BEEF-vdW on rescaled rev-vdW-DF2 geometries run on single F-for-Ir substitution 0.3 Å under the mixed Al–Ir termination of IrAl(110), F displaced from the lattice site after relaxation (remark: the same calculation in rev-vdW-DF2 missed its lab check on pure metals) finished: E_f(F_Ir) vs. HF(g) − 0.5 H2(g) and solid Ir = 0.06 eV, seg. energy (ref. like site at depth 4.4 Å, negative favors this site) = -2.82 eV
PBEsol ΔSCF on r2SCAN+rVV10 geometries run on bare, unpassivated (110) GaAs, C atom (in C2H5; bonded to 2 H and C, and to Ga of the surface) of reacted ZnEt2 (split into C2H5Zn (on As) and C2H5 (on Ga)), surface coverage 0.74 nm⁻² (remark: not checked against measurements; other products may be lower) finished: core-level C 1s binding-energy shift (relative to C bonded to 2 H, C and Zn in gaseous ZnEt2) = -1.39 eV
HSE06 hybrid DFT run on GaAl7N8 (Cm), Hf on Al's site, an ordered alloy, on the 4b site with 4 N neighbours at a mean 1.89 Å (remark: a charge may not be stable; a lower state may be missing; a further charge may be stable; this method missed its lab check) finished: lower end of the stable charge-state range = -2 e
PBE0-D3(BJ)//ωB97X-D3(BJ) run on gaseous P(OH), name: hydroxophosphorus (remark: not checked against measurements) finished: IP_vert = 8.76 eV, IE_ad = 8.54 eV, electron affinity at the fixed neutral geometry = 0.41 eV, adiabatic electron affinity = 0.53 eV, vertical electron detachment energy of the anion = 0.66 eV
r2SCAN+rVV10 run on W(NtBu)2(NMe2)2 adsorbed on bare anatase TiO2(101), coverage 0.52 per nm², intact finished: substrate deformation energy E_def,sub = 1.44 eV, E_def(adsorbate) = 2.44 eV, interaction energy of adsorbate and substrate frozen in their adsorbed geometries = -5.98 eV, nonlocal dispersion contribution to the adsorption energy = -1.11 eV
scalar-relativistic ωB97M-V run on pair of neutral Kr and Cd atoms in vacuum, lowest potential curve found, separated-atom asymptote set to zero (remark: not checked against measurements) finished: interaction energy at a separation of 2.2 Å = 2.818 eV, interaction energy at a separation of 2.4 Å = 1.568 eV, interaction energy at a separation of 2.6 Å = 0.879 eV, interaction energy at a separation of 2.8 Å = 0.487 eV, interaction energy at a separation of 3 Å = 0.260 eV, interaction energy at a separation of 3.25 Å = 0.108 eV
r2SCAN+rVV10 run on SiO2 (amorphous, OH surface density 4.1/nm²), etch step (*O)3Si(OH) + H2O(g) → (*O)2Si(OH)2 + *OH (H2O breaking the Si-O back bond, with a neighbouring group of the surface as the proton's relay), Si center with Si-O distances of 1.59, 1.62, 1.64 and 1.65 Å before reaction, 1.65 Å bond cleaved, 1.45 nm² simulation cell (remark: not checked against measurements; one patch of a glass that a learned potential made; one site of one small amorphous model; the surface is metastable, as it has a lower form) finished: adsorption energy E_ads before reaction (negative = exothermic) = -0.71 eV, energy of reaction (infinitely separated reactants to product) = -0.80 eV, energy of reaction from isolated reactants to product at the most favorable site sampled = -1.29 eV
RPBE run on fluorite-type CoSi2 (Fm-3m, no. 225), Pd_{Co}–V_{Co} center, in the lowest-energy configuration along its migration path (remark: not checked against measurements) finished: lowest principal elastic dipole moment (positive sign: defect expands the lattice) = 2.0 eV, intermediate eigenvalue of the elastic dipole tensor (positive for lattice expansion) = 3.7 eV, largest eigenvalue of the defect force-dipole tensor (positive when the defect expands the lattice) = 4.3 eV
PBE0-D3(BJ)/SMD//B3LYP-D4 run on the aqueous cleavage of the Si-N bond of Si(OH)2-NH in the ring Si(OH)2NH(SiH2NH)3 (a cluster model of silicon nitride) by H3PO4, 3 further explicit waters, etchant at 1 mol/L, associative path (remark: this method missed its lab check) finished: Gibbs free energy of the reactant complex relative to the separated reactants at 25 °C = 9.5 kJ mol⁻¹, G_rel of the 1st TS (forming Si–O bond, 25 °C, zero at separated reactants) = 38.0 kJ mol⁻¹, free energy of the adduct intermediate relative to the isolated reactants at 25 °C = 8.5 kJ mol⁻¹, Gibbs free energy of TS2 (Si–N bond cleavage) relative to the separated reactants at 25 °C = 25.2 kJ mol⁻¹, Gibbs free energy of the product complex relative to the separated reactants at 25 °C = -47.5 kJ mol⁻¹
r2SCAN on HSE06 geometries run on 4H-SiC, O_{C}–O_{C} center, 4H polytype, charge -1, spin 1/2, on the hexagonal site of C and the hexagonal site of C, about C1 symmetry, nucleus: O with 3 Si at 1.74 to 1.93 Å, part of the defect, 3.97 Å from the atom with the most spin finished: nuclear quadrupole coupling constant of ¹⁷O = 6.80 MHz, atomic spin population (Voronoi partitioning) = 0.005 electrons
r2SCAN meta-GGA run on Li2BaMg2Ge2 (R-3m) finished: a-axis length of the hexagonal cell = 4.593 Å, c-axis length of the hexagonal unit cell = 26.230 Å
HSE06 hybrid DFT run on diamond (C), Y_{C}, minimum-energy configuration at every charge state finished: thermodynamic transition level ε(0/-1) relative to the valence band maximum at a hydrostatic volumetric strain of -1.5% = 2.397 eV, thermodynamic transition level ε(0/-1) relative to the valence band maximum at a hydrostatic volumetric strain of +1.5% = 2.359 eV, charge transition level ε(0/-1) relative to the VBM at -2% biaxial strain in the (001) plane, most favorable defect orientation = 2.312 eV, charge transition level ε(0/-1) relative to the VBM at +2% biaxial strain in the (001) plane, most favorable defect orientation = 2.121 eV, (0/-1) charge transition level above the VBM at -1% strain under uniaxial stress along [110], most favorable defect orientation = 2.466 eV, (0/-1) charge transition level above the VBM at +1% strain under uniaxial stress along [110], most favorable defect orientation = 2.445 eV
r2SCAN meta-GGA run on InGaZnO4 with an amorphous structure, Ga atom (bonded to 4 O; 2.84 Å from the defect) at interstitial H (charge +1; as a hydroxyl; nearest metals Ga at 2.5 Å, In at 2.6 Å, In at 2.8 Å, Zn at 2.8 Å and Ga at 2.8 Å) (remark: such values missed their lab check; a learned potential made the glass; the sign means little, as η is near 1) finished: C_Q (e²qQ/h) of ⁷¹Ga = 18.8 MHz, asymmetry parameter of the nuclear quadrupole interaction = 0.97
rev-vdW-DF2 run on layer of atomic O on the Cu(111) surface, O coverage of 5.9 atoms/nm² (remark: this method missed its lab check on pure metals) finished: mean adsorption energy per O atom (O taken from gaseous H2O minus H2, negative if exothermic) = 0.73 eV
r2SCAN + transition-state theory with a kT/h prefactor run on a regular Si-O bond near the interface of amorphous ZrO2 on amorphous SiO2, 1.4 Å into the amorphous SiO2 from interface 1, total charge 0, reaction: Si-O + H2 → Si-H + H-O (remark: one path at one site in one model; the products have a lower arrangement; not checked against measurements) finished: log10(k_rev/s⁻¹) with zero-point energy correction at 125 °C = 1.9, log10(k_rev/s⁻¹) with zero-point energy correction at 400 °C = 6.6
HSE06 on r2SCAN geometries run on Si (Fd-3m), interstitial Ta at the 90° Shockley partial, Burgers vector 1/6⟨112⟩, line along ⟨110⟩, glide plane (111), core structure: glide set, with the double-period reconstruction, one defect per 15.4 Å of line (remark: not checked against measurements) finished: ground-state charge of the core-segregated defect with E_F at the middle of the band gap = 0.00 e, most stable charge state in the bulk with the Fermi level at mid-gap = 0.00 e, charge transition level ε(+1/0) at the dislocation core, relative to the bulk VBM = 0.51 eV, charge transition level ε(0/-1) at the dislocation core, relative to the bulk VBM = 0.93 eV, charge transition level ε(+2/+1) in the bulk, relative to the VBM = 0.38 eV, charge transition level ε(+1/0) in the bulk, relative to the VBM = 0.55 eV
r2SCAN+rVV10 run on a single Al adatom on Ir(111), unreacted with the surface (remark: this method missed its lab check) finished: adsorption energy relative to the isolated gas-phase atom (positive = exothermic) = 4.77 eV
LAK on r2SCAN geometries run on Si3Ge (P-4m2) with C on 2.08% of the Si sites (7.5×10²⁰ cm⁻³), ordered alloy, periodic array of neutral dopants, site beside 4 Si, at the undoped r2SCAN lattice, site symmetry -42m, no spin-orbit coupling (remark: the same calculation in HSE06 missed its lab check; another form is close in energy, and other methods may prefer it) finished: computed Δ(E_C − E_V) on doping for the host-like band edges = -0.014 eV
HSE06 on r2SCAN+rVV10 geometries run on T-phase (P42/nmc) HfO2 (112) film with 8 layers of metal ions and vacuum on both sides, Miller indices referred to a 3.6 × 3.6 × 5.2 Å cell, NH substituted for O, 3 per 36 Å² surface cell on each side (remark: not checked against measurements; sensitive to the arrangement of H) finished: magnitude of the vacuum potential step across the slab = 0.00 eV, Δ(E_vac − E_VBM) relative to the bare film (bulk VBM, mean of the two faces) = -0.79 eV
optB88-vdW//rev-vdW-DF2 run on CH4 adsorbed on Al/Ni-terminated NiAl(110) precovered with 12.8 Al per nm², 0.94 nm² cell (remark: the same calculation in rev-vdW-DF2 missed its lab check on clean surfaces) finished: binding energy to the surface (negative if bound) = -0.15 eV, change in adsorbate binding energy from the clean surface (positive = weakened, negative = strengthened) = 0.00 eV
RPBE run on P substituting for Sc at the Σ3 (112)[1-10] symmetric tilt grain boundary in L12 Al3Sc, solute concentration per unit boundary area: 0.61 nm⁻² (remark: not checked against measurements) finished: E_seg at the most stable site vs. the same site type in bulk Al3Sc (negative if bound) = -1.70 eV
r2SCAN ΔSCF on r2SCAN+rVV10 geometries run on pristine (0001) facet of α-phase Al2O3, C atom (in CH3Ga; bonded to 3 H and Ga) of reacted GaMe3 (split into CH3Ga (on O) and 2 × CH3 (on Al)), surface coverage 0.73 nm⁻² (remark: its lab check passed, but had no case like this; other products may be lower) finished: C 1s BE (vs. E_vac of the adsorbate-free surface, one-point calibration to experiment) = 289.11 eV
PBE0-D3(BJ)//ωB97X-D3(BJ) run on gas-phase dissociative ionization e⁻ + MeOCH2CH2OMe → CH3OCH2CH2OCH2⁺ (rearranged) + H + 2 e⁻, parent molecule: 1,2-dimethoxyethane finished: 0 K thermochemical limit for the reaction = 10.13 eV
DFT (PBEsol) run on Sn impurity at the Sigma 3 (111) symmetric tilt boundary about [1-10] in bcc Mo, solute coverage of one atom per 0.69 nm² (remark: only its sign in r2SCAN was checked against measurements) finished: Rice-Wang change in cleavage work per impurity atom (negative when embrittling), impurity left in place on cleavage = -1.42 eV